Computed values

oxygen-doped wurtzite AlN (6.25% of the anion sites) with 2.08% compensating cation vacancies, Al47N45O3 supercell, -3% biaxial strain in the (0001) film plane by r2SCAN+rVV10 (remark: not checked against measurements) -> open-circuit longitudinal sound velocity along the c axis 11.69 km/s
β polymorph of Ga2O3 (C2/m) with 6.3×10²⁰ tantalum atoms per cm³ in place of 1.67% of its gallium atoms, periodic supercell, dopant charge state q = 0, site next to 6 O, undoped r2SCAN cell parameters, SOC not included by TASK on r2SCAN geometries (remark: not checked against measurements) -> theoretical mean height above the valence band edge of the majority-spin impurity band in the forbidden gap 3.60 eV, theoretical E_min − E_VBM for the majority-spin impurity band in the gap 3.59 eV, theoretical highest energy of the dopant-induced gap band in the majority spin channel with respect to the VBM 3.61 eV, in-gap impurity band filling (majority spin) 100 %, percentage tantalum character of the dopant-induced in-gap band in the majority spin channel 78 %, total projected weight on Ta's neighbors of the in-gap impurity states in the majority spin channel 10 %
reaction HMe-amd* → Me-amd* + H* on Sc/Si-terminated ScSi(010) (axes c < a < b), HMe-amd: N,N'-dimethylacetamidine, Me-amd: N,N'-dimethylacetamidinate by optB88-vdW//rev-vdW-DF2 (remark: the same calculation in rev-vdW-DF2 missed its lab check; the program warned about an electronic state) -> Ea from the adsorbed reactant 0.43 eV, energy of the activated complex relative to the reactant in the gas phase -1.38 eV
AlMe3 adsorbed on bare monoclinic HfO2(001), coverage 0.95 per nm², reacted: split into AlC2H6 (on Hf and O) and CH3 (on Hf), 1 Al-C bond opened by rev-vdW-DF2//r2SCAN+rVV10 (remark: not checked against measurements; counts from the monomer, though the vapour can be largely dimers; the surface is metastable, as it has a lower form; other products may be lower) -> adsorption energy of the reacted state relative to the gas-phase molecule (negative if exothermic) -3.13 eV
Ti segregant at the Σ11 (332)[1-10] STGB in fcc Cu, lowest-energy site, one solute atom per 1.20 nm² by r²SCAN -> d_min(Ti-Cu) at the Ti solute 2.54 angstrom, net atomic charge of the Ti solute (Bader) 1.41 e, Hirshfeld spin moment of the Ti solute 0.00 μ_B, atomic volume of the Ti solute (Voronoi) 13.6 Å3
a single Mo adatom on Ru(0001) under 1.5% of biaxial tension by GGA-PBEsol (remark: the same calculation in r2SCAN+rVV10 missed its lab check on metal adatoms) -> energy of adsorption from the free atom (negative for stable adsorption) -6.230 eV
Ga1 N1, Ge-on-N substitution, N↑ − N↓ equivalent to 2 μB at q = +3 and 3 μB at q = +2 by r²SCAN (remark: one charge is never the lowest (negative U); the same atoms are lower as another defect; the spin is unsure; one charge would lose its carrier to a band) -> mass-weighted structural difference ΔQ = (Σ mi ΔR_i²)^½ between charge states +3 and +2 7.94 amu^½ Å, largest atomic displacement between the +3 and +2 charge states 0.66 angstrom
clean silicon (100) surface with p(2×2) dimer buckling, band of the twist of CH2 bonded to C and N (mixed with the wag of CH2 bonded to C and N; 4 modes per cell) at the reacting site after the step Hf(NEtMe)4 → Hf(NEtMe)3* + NEtMe*, lateral cell size 1.2 nm² by r2SCAN+rVV10 (remark: the product may have lower forms) -> lower end of the band's harmonic frequency range 1323 1/cm, harmonic wavenumber of the highest mode in the band 1334 1/cm
[Al(NO3)(H2O)5]²⁺ in aqueous solution, octahedral, singlet, ligand bound by 1 O; ligand, in any protonation state: nitrate by ωB97M-V/SMD//B3LYP-D4 with no outer waters -> IAO charge on Al 1.55 e, q_IAO(NO3 ligand) -0.66 e, mean IAO fragment charge per aquo ligand 0.22 e, partial charge on the most positive H atom from intrinsic atomic orbital analysis 0.462 e
a-InZnO (In:Zn = 1:3), Zn atom (bonded to 4 O; 2.60 Å from the defect) at interstitial H (charge -1; as a hydroxyl; nearest metals Zn at 2.4 Å, Zn at 2.5 Å, Zn at 2.6 Å, Zn at 2.6 Å and Zn at 2.7 Å) by HSE06 on r2SCAN geometries (remark: such values missed their lab check; a learned potential made the glass; it may ionize in a larger cell; metals trap two of the electrons, and in HSE06 such forms are almost never as stable as charge +1) -> ⁶⁷Zn quadrupole coupling constant (C_Q) 22.0 MHz
InGaZnO4 (amorphous, 6.9 surface OH per nm²), C atom (in C11H24N3Zr; bonded to H, 2 C and Zr; one of 5 alike) of reacted ZrCp(NMe2)3 (turned into C11H24N3Zr (with H from the slab, on Ga and O)), coverage = 0.86/nm2 by PBEsol ΔSCF on r2SCAN+rVV10 geometries (remark: not checked against measurements; one small patch, and a learned potential made the glass; the surface is metastable, as it has a lower form; other products may be lower) -> core-level C 1s binding-energy shift (relative to C bonded to H, 2 C and Zr in gaseous ZrCp(NMe2)3) -0.08 eV
a-SiO2, one NO molecule, site of lowest insertion energy in one supercell, nearest atom of the unperturbed glass 2.97 Å from its center, tightest contact N–O 2.87 Å by r2SCAN on r2SCAN+rVV10 geometries (remark: not checked against measurements; a learned potential made the glass; the search can miss sites where the gas takes an electron or reacts) -> gas insertion energy E_ins (w.r.t. the free gas, negative for binding) -0.09 eV
gas-phase dissociative ionization e⁻ + AlH2(NEtMe) → AlH2⁺ + NEtMe + 2 e⁻ by CCSD(T)//ωB97X-D3(BJ) (remark: not checked against measurements) -> thermochemical reaction threshold ΔE(0 K) 11.20 eV
4H-SiC, F-on-C substitution complexed with a P-on-C substitution, charge-state-specific ground-state geometry by DD-r2SCAN (remark: not checked against measurements) -> relaxation volume at charge +1, Fermi level at the top of the valence band 16.7 Å3, V_rel (q = +1, EF = CBM) 17.2 Å3, change in formation energy per unit tensile biaxial strain in the (001) plane for charge state +1 with the Fermi level at the valence band maximum -256 meV/%, rate of change of the formation energy with uniaxial-stress tensile strain along [100], q = +1, Fermi energy at the valence band edge, lowest value over orientations -183 meV/%, maximum strain derivative of the defect formation energy over orientations, uniaxial tension along [100], charge state +1, Fermi level at the VBM 21 meV/%
a-Al2O3 with an OH site density of 7.2 sites/nm², MoCl5 adsorbed on a full inhibitor layer of pivalic acid (bound by tBuCOOH + OH* → C5H9O2* + H2O; 3.6 per nm²), lateral cell area: 1.11 nm² by transition-state theory on optB88-vdW//r2SCAN+rVV10 (remark: not checked against measurements; one patch of a glass that a learned potential made; the slab has a lower form; with estimated vibrations) -> log10 k_des (k_des in s⁻¹) for desorption of the intact molecule at 250 °C 12.4
Mo (space group Im-3m, no. 229), vacancy-mediated jump of one In solute atom into an adjacent vacant Mo site, d = 2.73 Å, Δ(x, y, z) = (0.5, 0.5, 0.5) in fractional coordinates by PBEsol + a wind-force scattering model (remark: the same calculation in r2SCAN missed its lab check; its sign is often wrong in transition metals) -> wind effective valence times resistivity, K, with the current parallel to the atomic jump (negative sign for a wind force along the electron flow) 32 μΩ·cm
a-In–Ga–Zn–O with cation ratio In:Ga:Zn = 2:1:2, In atom (neighbours O at 2.02, 2.06, 2.07 and 2.21 Å; nearest metal Zn at 3.22 Å; 4.46 Å from the defect) at an O vacancy (charge +1; the missing O was bonded to 1 In and 3 Zn; nearest metals In at 2.2 Å, Zn at 2.2 Å, Zn at 2.3 Å, Zn at 2.5 Å and Zn at 3.7 Å) by LAK on r2SCAN geometries (remark: not checked against measurements; a learned potential made the glass; it may ionize in a larger cell; the isotropic part lacks core polarization; this form is never the stable one in HSE06) -> isotropic ¹¹⁵In HFCC 66.4 MHz, ¹¹⁵In hyperfine interaction along the principal axis of weakest coupling 64.1 MHz, ¹¹⁵In hyperfine coupling tensor principal component (intermediate in magnitude) 64.4 MHz, A_max(¹¹⁵In) (hyperfine principal value of largest magnitude) 70.8 MHz
Hf0.5Zr0.5O2 (polar orthorhombic, No. 29) doped with Gd and Ta on 12.5% and 12.5% of the cation sites respectively, unstressed, one Hf12Zr12Gd4Ta4O64 special quasi-random structure, single-domain, long axis labelled 1, positive 3 along the polarization relative to the fluorite parent phase by GGA-PBEsol (remark: not checked against measurements) -> stiffness tensor element c44 81 GPa, stiffness tensor element c55 78 GPa, stiffness tensor element c66 117 GPa
β-Si3N4(0001) surface with 6.0 NH2 and 6.0 NH groups per nm², etch step (*N)2SiF2 + H2O(g) → (*N)SiF2(OH) + *NH (H2O breaking the Si-N back bond; once the site has reacted with 1 HF; the site also has a dative bond to *NH2), lateral cell area of 1.50 nm² by rev-vdW-DF2//r2SCAN+rVV10 (remark: r2SCAN+rVV10 missed its lab check on barriers; a higher saddle may lie on the way) -> reaction barrier with respect to the adsorbed reactant 1.00 eV, apparent activation barrier relative to the separated reactants 0.46 eV, Ea,rev 1.03 eV
tetragonal P42/nmc Hf0.5Zr0.5O2, on a (001) polar-phase template at -1% epitaxial strain, in its own energetically favored orientation, one Hf16Zr16O64 quasirandom configuration by r2SCAN+rVV10 -> Bader charge of Hf (average) 2.74 e, Bader charge of Zr (average) 2.70 e, Bader charge of O (average) -1.36 e
gas-phase reaction SbH3 → SbH + H2 by ωB97M(2)//PBE0-D3(BJ) (remark: not checked against measurements) -> reaction enthalpy at 298 K 106.6 kJ/mol
gas-phase reaction Cr(C2H4)(CO)5 → Cr(CO)5 + C2H4 by ωB97M(2)//PBE0-D3(BJ) (remark: this method missed its lab check) -> bond dissociation enthalpy (BDE) at 298 K 138.0 kJ/mol
the reaction SiIN(CH3)2* → N(CH3)2* + SiI* on Si-terminated tetragonal MoSi2(112) by harmonic transition-state theory on rev-vdW-DF2 (remark: this method missed its lab check on barriers; the surface itself rearranges) -> log10 of the reverse rate constant in s⁻¹ at 300 °C, per site at unit coverages 10.4
F-covered monoclinic ZrO2(-111), 18.0 F atoms/nm², ligand transfer F* + AlCl(CH3)2 → Cl* + AlF(CH3)2, which hands Cl to a top Zr atom (originally bonded to 5 F and 3 O), lateral cell area of 1.33 nm² by RPBE//r2SCAN+rVV10 (remark: not checked against measurements; other bonds change too; the product has a lower form; the starting site has a lower form; the surface is metastable, as it has a lower form) -> reaction energy from the separated reactants to the separated products 1.29 eV, product desorption energy 1.04 eV
interstitial oxygen near the interface between amorphous SiO2 and the underlying amorphous InGaZnO4, 3.2 Å into the amorphous InGaZnO4 from interface 2, bonded to 2 In + 1 O at charge +1, bonded to 3 In + 1 Zn at charge -2 by HSE (remark: one site in one model; includes a wider rearrangement of the stack; this method missed its lab check; includes rebonding) -> ε_vert(+1→0) − E_VBM(a-InGaZnO4) 3.38 eV, structural relaxation energy after vertical charging, q = +1 to q = 0 1.85 eV, ε_vert(0→+1) − E_VBM(a-InGaZnO4) 0.08 eV, structural relaxation energy after vertical charging, q = 0 to q = +1 1.44 eV, mass-weighted atomic displacement on charge capture or emission, ΔQ (+1/0) 12.0 amu^½ Å
pristine TiN(100), reaction APTES → C9H22NO3Si* + H* (by N-H scission, with the H going to the surface's N; APTES = (3-aminopropyl)triethoxysilane), at a gas pressure of 10 Pa, in a 1.16 nm² simulation cell by transition-state theory on optB88-vdW//r2SCAN+rVV10 (remark: r2SCAN+rVV10 missed its lab check on sticking probabilities; crowded by its periodic images; with estimated vibrations) -> log10 of the first-order rate constant for reaction of the adsorbed species, in s⁻¹, at 250 °C 1.5
wurtzite Zn0.67Mg0.33O with Y on 4.17% of the cation sites and compensating vacancies on 2.08% of the cation sites, stress-free, one quasi-random Zn29Mg16Y2O48 cell, single domain by HSE (remark: not checked against measurements) -> stiffness tensor element c11 196 GPa, stiffness tensor element c12 111 GPa, stiffness tensor element c13 94 GPa, stiffness tensor element c33 166 GPa, stiffness tensor element c44 47 GPa
Sb atom occupying the B lattice site of a freestanding h-BN single layer by HSE (remark: depends on the cell's size; a lower bound, as the guest's own compounds aren't counted; not checked against measurements) -> defect formation energy in the neutral charge state, B-rich limit, elemental solid Sb reference 4.73 eV, defect formation energy in the neutral charge state, N-rich limit, elemental solid Sb reference 2.06 eV
Si32C16O48H32 supercell representing OSG (SiCOH) with one CH2 bridge per three oxygen bridges, one N2 molecule, site of lowest insertion energy in one supercell, nearest atom of the unperturbed glass 2.7 Å from its center, tightest contact N–H 2.58 Å by PBE0-D3(BJ) on r2SCAN+rVV10 geometries (remark: not checked against measurements; the glass is a bond-switching model) -> gas insertion energy E_ins (w.r.t. the free gas, negative for binding) -0.28 eV
gaseous SnCl(NMe2)2, name: chlorobis(dimethylamido)tin by PBE0-D3(BJ)//ωB97X-D3(BJ) (remark: not checked against measurements) -> ionization energy without geometry relaxation 7.19 eV, EA_vert 1.89 eV, adiabatic electron affinity (AEA) 2.56 eV, VDE (anion) 2.97 eV
Ne + Zr system (two neutral atoms in free space), lowest electronic state found, head-on collision, vs. center-of-mass energy by scalar-relativistic MP2 (remark: not checked against measurements) -> minimum internuclear distance at a collision energy of 1 eV 2.087 angstrom, minimum internuclear distance at a collision energy of 3 eV 1.762 angstrom, minimum internuclear distance at a collision energy of 10 eV 1.466 angstrom, minimum internuclear distance at a collision energy of 30 eV 1.198 angstrom, minimum internuclear distance at a collision energy of 300 eV 0.681 angstrom, minimum internuclear distance at a collision energy of 1000 eV 0.4675 angstrom
short-circuited HfN(111)/GaN(0001)/HfN(111) capacitor with a wurtzite film and Hf-terminated electrodes, 8 cation layers thick, rock-salt HfN strained to match the film, single domain by RPBE on r2SCAN+rVV10 geometries (remark: the same calculation in HSE06 missed its lab check; an interface reacted; a band edge is near the Fermi level in r2SCAN+rVV10, so carriers may spill into the film; in GaN, electron barriers came out too high and hole barriers too low) -> electron Schottky barrier height with polarization pointing away from the interface 1.08 eV, n-type Schottky barrier with polarisation pointing towards the interface -0.06 eV, p-type Schottky barrier with polarisation pointing away from the interface 0.96 eV, hole Schottky barrier height with polarization pointing toward the interface 2.10 eV